DFT results

crystal & space group & experiment & functional & remark & E_f [eV atom⁻¹] \\
\hline
NaAg₂AsO₄ & I4̄2m, no. 121 & - & HSE & - & -1.03 \\
LaNbMnGe₂ & I4̄m2, no. 119 & - & rev-vdW-DF2 & doubtful: it includes the strain energy of another functional's geometry & -0.48 \\
Zr₆ON₃ & R3, no. 146 & - & r²SCAN & - & -1.82 \\
Ta2Pd & Fmmm & - & optB88-vdW & doubtful: it includes the strain energy of another functional's geometry & -0.24 \\
In₃Al₆BC₂ & C2/m, no. 12 & - & SevenNet-l3i5 (machine-learned potential) & - & 0.14 \\
ThCr2Si2-type SrCo₂Si₂ & - & - & r²SCAN & - & -0.47 \\
HfAgZn & I4mm, no. 107 & - & GGA-PBEsol & - & -0.09 \\
Rb₃K₂CuP₂ & R3̄m, no. 166 & - & r²SCAN & - & -0.37 \\
Na₄Cd₄P₂BiSb & Pm, no. 6 & - & vdW-DF2 & doubtful: it includes the strain energy of another functional's geometry & -0.30 \\
ordered Mo₁.₅W₀.₅OsTe₄ & P1, no. 1 & - & PET-OMAD-S (machine-learned potential) & - & -0.12 \\
TiCu₂Ag₆ & Immm, no. 71 & - & r²SCAN & - & 0.15 \\
HgO & P3221 & formation enthalpy -21.4 kcal/mol (hexagonal, 298 K) & vdW-DF-C09 & - & -0.63 \\
CuAsSe & Pnma & - & optB88-vdW & doubtful: it includes the strain energy of another functional's geometry & -0.03 \\
Ca₂Mn₂CuNiAs₄ & I2₁2₁2₁, no. 24 & - & r²SCAN & - & -0.63 \\
CdHgOSe & Pca2₁, no. 29 & - & GAM & doubtful: it includes the strain energy of another functional's geometry & -0.35 \\
ZrGeSSe₃ & P1, no. 1 & - & r²SCAN+D3(BJ) & doubtful: it includes the strain energy of another functional's geometry & -0.87 \\